At the HSE06 at r²SCAN's lattice level, F on O's site next to Si on Ge's site in α-quartz GeO2 (space group P3121) (charge +1, C1 symmetry) shows a F–Si bond length at the defect of 1.582 Å. According to HSE06-D3(BJ) on r²SCAN+rVV10 geometries, a bilayer of H-WSeTe (Se-W-Te from the bottom) in AbA CbC stacking (registry given bottom first, anions in caps) (remark: not checked against measurements; sensitive to the layer spacing, which this method didn't relax) has an E − E(AbA BaB) of 52.49 meV per unit cell. At the r²SCAN+rVV10 level, the reaction La-O + HCl → La-Cl + H-O of one molecule with one La-O bond in vitreous La₂Si₂O₇ (at a 2.51 Å La–O bond taken as representative, attacked La coordinated to 7 O, leaving O to 1 Si and 2 La at angles of 97° and 136° to the bond, FS) (remark: a learned potential made the glass; other bonds change too; the molecule falls apart with no barrier; the attacked bond doesn't fully break) shows an interatomic distance from the attacked La center to the leaving-group O of 2.85 Å, a La···Cl separation of the attacked centre and the guest molecule's Cl of 2.98 Å, a Cl–H distance (Cl from the molecule, H the transferred atom) of 1.85 Å and a distance of the transferred hydrogen atom from the leaving oxygen atom of 1.00 Å. According to transition-state theory with Eckart tunneling on PW6B95-D3(BJ)//ωB97X-D3(BJ), the protolytic elimination of HBr from MoBr₄ + CH₃OH to form Mo(CH₃O)Br₃ in the gas phase (remark: the same calculation in ωB97M-V missed its lab check on rates) has a log10 k at 100 °C (high-pressure limit, k in cm³ molecule⁻¹ s⁻¹) of -16.6, a log10 k at 200 °C (high-pressure limit, k in cm³ molecule⁻¹ s⁻¹) of -16.0, a log10 k at 300 °C (high-pressure limit, k in cm³ molecule⁻¹ s⁻¹) of -15.5 and a log10 k at 400 °C (high-pressure limit, k in cm³ molecule⁻¹ s⁻¹) of -15.2. According to r²SCAN, vacancy-mediated Bi diffusion in TaN (space group No. 187) (substituting for Ta, as a complex with a vacant Ta site) (remark: not checked against measurements; a structure wasn't relaxed in its final electronic state; activation energies built on it missed their lab check) has a migration energy in the (001) plane of 3.94 eV, an upper bound on the migration barrier for three-dimensional diffusion of 4.31 eV and a peak energy of the highest impurity–vacancy exchange step, measured from the most strongly bound impurity–vacancy pair of 1.86 eV. According to r²SCAN+rVV10//rev-vdW-DF2, the decomposition of surface-bound Si₂Cl₆ to surface-bound SiCl₂SiCl₃ and Cl on Si-terminated IrSi(011) (b < a < c) bearing an Ir precoverage of 19.1 per nm² (1.57 nm² surface supercell) (remark: the same calculation in rev-vdW-DF2 missed its lab check on clean surfaces' barriers; the surface itself rearranges; the saddle is mainly another motion than the bond's breaking; it binds differently on the clean surface) has a change in transition-state energy from the clean surface, with both energies relative to the gas of -1.11 eV. At the one-shot HSE06 on r²SCAN+rVV10 orbitals and geometries level, a free-standing (100) slab of polar orthorhombic (Pca21) ZrO₂ with 6 cation layers (c-polar, 1×2 surface cell (51 Å²), clean faces, 1 Nb_Zr + 1 N_O, both at the outermost cation layer) (remark: not checked against measurements; the k-mesh can miss a band edge) shows an ionization energy of the surface near the dopants of 7.93 eV, an ionization energy at the surface far from the dopants of 8.13 eV, an electron affinity of the surface near the dopants of 3.36 eV, an electron affinity χ on the far side of the film of 3.57 eV and a calculated Eg (counting any surface states) of 4.57 eV. At the rev-vdW-DF2 level, the band of the Hf-O stretch of OH bonded to Hf (one mode per cell) at the reacting site before the step O-H* + TiCl4 → O-TiCl3* + HCl on hydroxylated m-HfO₂(1̄11) (2.3 terminal OH and 2.3 μ-OH per nm²) (1.3 nm² supercell) shows a d_avg of the bonds involved in the stretching mode of 2.050 Å. At the r²SCAN level, C substituting for Al adjacent to an O vacancy (CAl–VO) in α-Al₂O₃ (spin state with total moment 1 μB for defect charge 0 and 2 μB for defect charge -1) (remark: it has rearranged away from the named sites; one charge is never the lowest (negative U); the same atoms are lower as another defect; a lower electronic state was found; the carrier changes its orbital on the way; one vibration describes it poorly; from an extrapolated curve; such barriers missed their lab check, and real ones can be far lower) shows a ΔEb for electron capture, q = 0 (classical, from potential energy curves along the configuration coordinate) of 0.03 eV. At the HSE level, P on the In site adjacent to an In vacancy (PIn–VIn) in cubic InP (space group No. 216) (charge 0, spin 1/2, about Cs symmetry, nucleus: P with 3 In at 2.51 to 2.53 Å, 3.92 Å from the atom with the most spin, mean of 2 alike) (remark: a lower, rearranged state exists; the isotropic part lacks core polarization) shows a smallest-magnitude principal value of the ³¹P hyperfine tensor of 71.4 MHz, a ³¹P A-tensor principal component of second-largest magnitude of 72.2 MHz and a largest-magnitude eigenvalue of A(³¹P) of 90.6 MHz. According to rev-vdW-DF2, the surface reaction SiHCl₃* → SiCl₃* + H* on silicon-terminated NbSi₂(101̄2) precovered with 3.9 N(CH₃)₂/nm² (1.53 nm² surface supercell) (remark: the surface itself rearranges; the barrier may be too low, as DFT didn't follow the whole path) has a r(Si···H) of the scissile bond in the transition structure of 2.23 Å, an abs(ν_imag) at the TS, rigid slab of 86 cm⁻¹, a net Bader charge of the adsorbate at the transition state of -0.87 e and a ZPE correction to Ea,fwd of -0.13 eV. According to LAK on r²SCAN geometries, a Ga atom (neighbours O at 1.83, 1.83 and 1.85 Å; H at 1.61 Å; nearest metal Zn at 2.89 Å; 1.61 Å from the defect) at an O vacancy holding two H (charge +2; as one H on metal and a hydroxyl; the missing O was bonded to 1 Ga and 3 Zn; nearest metals Ga at 1.8 Å, Zn at 1.9 Å, Zn at 2.5 Å, Ga at 3.2 Å and Zn at 3.2 Å) in amorphous GaZnO_x (Ga/Zn = 1/5) (remark: such values missed their lab check; a learned potential made the glass; the sign means little, as η is near 1) has a ⁷¹Ga quadrupole coupling constant (C_Q) of 13.5 MHz and a quadrupolar asymmetry parameter ηQ of 0.89. According to G0W0@ωB97X-D3(BJ)//ωB97X-D3(BJ), gaseous W(iPr)F5 (name: pentafluoro(isopropyl)tungsten) (remark: not checked against measurements) has a binding energy of occupied level 7, counted from the highest, with levels of like energy grouped of 15.1 eV, a binding energy of occupied level 8, counted from the highest, with levels of like energy grouped of 15.4 eV, a binding energy of occupied level 9, counted from the highest, with levels of like energy grouped of 16.0 eV, a binding energy of occupied level 10, counted from the highest, with levels of like energy grouped of 16.0 eV, a binding energy of occupied level 11, counted from the highest, with levels of like energy grouped of 16.3 eV and a binding energy of occupied level 12, counted from the highest, with levels of like energy grouped of 16.8 eV. According to r²SCAN, vacancy-mediated Bi diffusion in Al₂Cu (space group No. 140) (substituting for Al, as a complex with a vacant Al site) (remark: not checked against measurements) has an impurity–vacancy binding energy (positive if attractive) of 0.68 eV. At the r²SCAN ΔSCF on r²SCAN+rVV10 geometries level, a surface C atom (bonded to H and 3 C; 0.1 Å above the adsorbate-free surface's top heavy atom) beside reacted acetylacetone (enol) (split into C5H7O2 (on C) and H (on C)) on clean diamond C(100)(2×1), symmetric-dimer reconstruction (coverage 0.99 × 10¹⁴ cm⁻²) (remark: other products may be lower) shows a C 1s core-level binding energy (CLBE, from the surface's pre-adsorption vacuum level, aligned to one measured peak) of 290.18 eV, a C 1s binding energy shift relative to the substrate peak of -0.78 eV, a C 1s CLS in the initial-state approximation, relative to the substrate peak of -0.97 eV and a final-state contribution to the C 1s core-level shift relative to the substrate peak of 0.19 eV. According to HSE06 ΔSCF on r²SCAN geometries, a Zn atom (neighbours O at 1.92, 1.95 and 2.00 Å; H at 1.63 Å; nearest metal Zn at 2.64 Å; 1.63 Å from the defect) at interstitial H (charge -1; as H on metal; nearest metals Zn at 1.6 Å, Zn at 1.7 Å, Zn at 2.9 Å, Zn at 3.2 Å and Zn at 3.2 Å) in amorphous InZnO_x (In/Zn = 1/5) (remark: not checked against measurements; a learned potential made the glass; usually not the lowest form at this charge; includes a lasting rearrangement of the glass; without the cell's charged background, about 0.2 eV higher per unit of positive charge) has a ΔEB(Zn 2p) with respect to the pristine-film Zn average of -0.04 eV. According to r²SCAN+rVV10, trisilylamine adsorbed on hydroxylated wurtzite ZnO(0001), with 5.6 bridging OH per nm² (coverage 0.92 per nm², reacted: split into Si3NH8 (on O and Zn) and H (on Zn), 2 Si-H bonds opened and 1 Si-H bond formed) (remark: not checked against measurements; the slab has an unscreened polarization field; other products may be lower) has a reactive adsorption energy relative to the gas-phase molecule (negative = exothermic) of -2.57 eV. At the r²SCAN+rVV10 level, the band of the torsion of SeH bonded to Hf (one mode per cell) at the reacting site after the step O-HfCl3* + H2Se → O-HfCl2(SeH)* + HCl (earlier: HfCl4 binds at O-H and loses Cl as HCl) on α-cristobalite SiO2(101) with 4.9 single silanols per nm² (1.6 nm² cell) (remark: the product may have lower forms; less sure, as it couples to atoms that were held) shows a relative contribution of the named vibration to the band of 70 %. At the r²SCAN molecular dynamics level, one impact of a neutral 25 eV Ar atom on Cl-covered GaN(0001), θ = 0.75 per top Ga atom (0° incidence, aimed 0.1 Å from the midpoint of the widest opening between the uppermost atoms, line of flight 0.89 Å from a Ga atom lying 0.1 Å beneath the top and 0.96 Å from a N atom lying 0.7 Å beneath the top, T_slab = 0 K, depths below the topmost host atom (negative above)) (remark: one trajectory, not a mean) shows a ΔE_pot(t = 1.2 fs) of -0.03 eV, a ΔE_pot(t = 7.1 fs) of 0.10 eV, a ΔE_pot(t = 13 fs) of 0.83 eV, a ΔE_pot(t = 19.1 fs) of 2.83 eV, a ΔE_pot(t = 25.6 fs) of 5.16 eV and a ΔE_pot(t = 32.5 fs) of 6.46 eV. At the r²SCAN level, Mg diffusion along the Σ17 (410)[001] symmetric tilt grain boundary in fcc Cu (remark: this method missed its lab check; may depend on the cell's width) shows an activation energy for migration of the Mg interstitial or interstitialcy along [001] of 1.10 eV and an activation energy for migration of the Mg interstitial or interstitialcy along [14̄0] of 2.09 eV. At the r²SCAN+rVV10 level, the removal of one surface atom as WO2Cl2(g) on (001) surface of monoclinic WO₃, bare at first, after ligand exchange of 2.8 O per nm² at a ratio of 2 Cl per O (surface unit cell of 1.08 nm²) (remark: not checked against measurements; an upper bound) shows a minimum removal energy over the sites sampled, any ligands coming from the surface of 3.55 eV. At the G0W0@ωB97X-D3(BJ)//ωB97X-D3(BJ) level, gaseous AlMe2(iPr) (name: isopropyldimethylaluminium) shows a binding energy of occupied level 1, counted from the highest, with levels of like energy grouped of 9.2 eV. At the r²SCAN level, substitutional Ga adjacent to an interstitial Cr atom (Ga_Si–Crᵢ) in diamond cubic Si (charge-state-specific ground-state geometry) shows a relaxation volume in charge state 0 of 9.5 Å^3, a slope of the defect formation energy versus biaxial strain in the (001) plane (tensile positive) for charge state 0 of -73 meV/%, a strain derivative of the defect formation energy for uniaxial stress along [110] (tensile strain positive), charge state 0, minimum over defect orientations of -36 meV/% and a highest slope of formation energy vs. tensile strain among defect orientations, uniaxial stress along [110], charge 0 of -32 meV/%. At the r²SCAN with half a core hole level, an O atom (neighbours Ga at 1.86 Å (which has 4 O), In at 2.11 Å (5 O), In at 2.11 Å (6 O); 2.78 Å from the defect) at an O vacancy (charge +2; the missing O was bonded to 3 In and 1 Ga; nearest metals In at 2.4 Å, Ga at 2.5 Å, In at 2.5 Å, In at 2.6 Å and Ga at 3.3 Å) in amorphous InGaO_x (In/Ga = 2/1) (remark: such values missed their lab check; a learned potential made the glass; includes a lasting rearrangement of the glass) shows an O K-edge absorption onset shift relative to the same atom without the defect of -0.20 eV and a defect-induced shift of the same atom's O K-edge absorption centroid of 0.04 eV. According to ωB97M-V//ωB97X-D3(BJ), gaseous Cr(CO)4(PMe3) (name: tetracarbonyl(trimethylphosphine)chromium) (remark: not checked against measurements; far from the other functionals; the double hybrid and the other functionals disagree; a ground state's spin is unsure) has an adiabatic ionisation energy of 6.47 eV. According to TASK, a C vacancy near the interface of nitrided SiO₂ on the polar faces of 4H-SiC (1.3 Å into the 4H-SiC from interface 1, the Si face, (0001), of 4H-SiC against nitrided SiO2, at a site bonded to 4 Si) (remark: one site in one model; the defect moves or rebonds away from this site; the same calculation in HSE06 missed its lab check) has an ε(+2/+1) − E_VBM, 4H-SiC of 1.38 eV and an ε(+1/0) − E_VBM, 4H-SiC of 1.50 eV. According to LAK on r²SCAN geometries, InGaZnO₄ (R3m) containing 1.4×10²¹ cm⁻³ of I_O defects (2.78% of O sites) (layered host with Ga and Zn in separate planes, neutral periodic dopants, site surrounded by 1 Ga and 3 Zn, undoped r2SCAN lattice kept, no SOC) (remark: not checked against measurements; the valence band edge is ill-defined) has a dopant-induced energy shift of the lowest-lying state split from the valence-band edge of -0.335 eV, a Bloch spectral weight of the lowest level of the split VBM of 30 %, a valence band edge shift due to doping (second split component from the bottom) of 0.006 eV and a Bloch spectral weight of the second level of the split VBM in order of increasing energy of 46 %. At the harmonic transition-state theory on rev-vdW-DF2 level, the reaction Al(acac)(CH3)2* → Al(CH3)2* + acac* on Al/Cu-terminated η2-CuAl(001) (axes b < c < a) (acac: acetylacetonate) (remark: this method missed its lab check on barriers; only an estimate, as no saddle converged) shows a log10(kf/s⁻¹) at 200 °C of 0.2, a log10(kf/s⁻¹) at 300 °C of 2.7, a log10(kf/s⁻¹) at 400 °C of 4.5, a log₁₀(k_−1/s⁻¹), reverse step, per site with θ = 1 for each reacting adsorbate, T = 300 °C of 8.6 and a reactive sticking coefficient at 300 °C (log10) of 0.0. According to PBEsol ΔSCF on r²SCAN+rVV10 geometries, a Cl atom (in Cl5W; bonded to W, and to Si of the surface; one of 2 alike) of reacted WCl6 (split into Cl5W (on Co and Si) and Cl (on Si)) on (111)-oriented CoSi₂ with a bare surface ending in the atomic planes Si, Co, Si (coverage 0.91 × 10¹⁴ cm⁻²) (remark: its lab check passed, but had no case like this; other products may be lower) has a Cl 2p3/2 core-level binding energy relative to EF (calibrated against one experimental peak) of 199.02 eV. According to rev-vdW-DF2, an ordered monolayer of the thiol C12H26S (R-SH → RS* + H*, R = dodecyl, H* on a surface anion) on bare hexagonal La2O3(0001) (4.99 molecules per nm², 2 per cell) (remark: this kind of calculation missed its lab check; such tilts were far too large; includes a rearrangement of the surface) has an average tail tilt angle from the surface normal of 20 degrees. According to rev-vdW-DF2, an ordered monolayer of the thiol C10H5F17S (R-SH → RS* + ½ H2, R = 1H,1H,2H,2H-perfluorodecyl) on pristine NiAl(110) (grafting density 2.89 molecules/nm², 1 per simulation cell) (remark: this kind of calculation missed its lab check; such tilts were far too large) has a polar angle of the tail axis measured from the substrate normal of 47 degrees. According to optB86b-vdW on r²SCAN geometries, Au substituting for C (AuC) in HfC (space group No. 225) (remark: not checked against measurements) has a heat of solution of gold (references: bulk Au, diamond-phase carbon) of 4.44 eV.